Simulation summary

Within PBEsol, MgZnSiO4 (Cmc21) (remark: doubtful: the cell and its end members may not have kept one structure) is found to have an excess enthalpy over a mechanical mixture of Cmc21 Mg2SiO4 and Cmc21 Zn2SiO4 of 3.421 meV/atom.